Task: estimate the DFT (r2SCAN) result for Rh on N's site in Nb2N (P-31m) (the lowest of the inequivalent sites).
Answer: Rh Bader charge -1.59 e, magnetic moment on the Rh atom 0 μ_B, Ω_rel 15.6 Å³ and d_min(Rh-Nb) 2.31 angstrom

Q: What does DFT (r2SCAN) give for rhodium substituting for niobium in niobium diboride (P6/mmm)?
A: The Rh Bader charge is -0.10 e, the magnetic moment on the Rh atom is 0 μ_B, the Ω_rel is 1.4 Å³ and the d_min(Rh-B) is 2.17 angstrom.

Q: What does DFT (r2SCAN) give for an extra Rh atom in methyl-doped organosilicate glass (SiCOH) at one CH3 to three Si (charge +1, mean over cells) (remark: the glass is a bond-switching model)?
A: The Bader net charge q_B of Rh at the initial site of the migration path is 0.72 e, the total spin moment at the initial state (IS) of the hop is 2 μ_B, the nearest-neighbor distance of Rh in the initial state of migration is 2.21 angstrom and the E_strain(IS) of the amorphous host, migration is 0.49 eV.

Q: What does r2SCAN on r2SCAN+rVV10 geometries give for a surface Rh atom (bonded to H and 9 Rh; level with the adsorbate-free surface's top heavy atom) beside the adsorbed product of the step Pt(MeCp)Me3 → Pt(MeCp)Me2* + Me* on bare Rh(111) surface (coverage 1.01 per nm²) (remark: the product may have lower forms)?
A: The Rh Bader charge (ground state) is 0.00 e and the final-state partial charge on Rh from Bader analysis, including the charge of the core hole is -0.11 e.

Q: What does DFT (r2SCAN) give for Rh migration by the vacancy mechanism in Re (P63/mmc) (on Re's site, paired with a vacancy of Re)?
A: The Bader charge of Rh in the lowest-energy configuration is -0.48 e, the μ(Rh) in the lowest-energy state is 0 μ_B, the defect relaxation volume in the ground state is -5.9 Å³ and the minimum Rh-Re distance in the ground state is 2.68 angstrom.

Q: What does DFT (r2SCAN) give for an added Rh atom in a-GeSe (charge +1, mean over cells) (remark: a learned potential made the glass)?
A: The Bader net charge q_B of Rh at the initial site of the migration path is -0.17 e, the total spin moment at the initial state (IS) of the hop is 0.0 μ_B, the nearest-neighbor distance of Rh in the initial state of migration is 2.38 angstrom and the E_strain(IS) of the amorphous host, migration is 1.25 eV.

Q: What does DFT (r2SCAN) give for an added Rh atom in a-MgSiO3 (charge +2, mean over cells' lowest sites) (remark: a learned potential made the glass)?
A: The net Bader charge of Rh is 1.06 e and the M_tot is 2 μ_B.

Q: What does DFT (r2SCAN) give for an added Rh atom in a-Al2SiO5 (charge 0, mean over cells) (remark: a learned potential made the glass)?
A: The Bader net charge q_B of Rh at the initial site of the migration path is -0.06 e, the total spin moment at the initial state (IS) of the hop is 1 μ_B, the nearest-neighbor distance of Rh in the initial state of migration is 2.10 angstrom and the E_strain(IS) of the amorphous host, migration is 0.87 eV.

Task: estimate the DFT (r2SCAN) result for an extra Rh atom in amorphous In2O3 (charge +3, mean over cells' lowest sites) (remark: a learned potential made the glass; charge or spin leaves the guest in some cells).
Answer: net Bader charge of Rh 1.46 e and M_tot 1 μ_B

Task: estimate the DFT (r2SCAN) result for rhodium substituting for silicon in cobalt disilicide (Fm-3m).
Answer: Rh Bader charge -0.32 e, magnetic moment on the Rh atom 0 μ_B, Ω_rel 3.5 Å³, d_min(Rh-Co) 2.33 angstrom and d_min(Rh-Si) 2.68 angstrom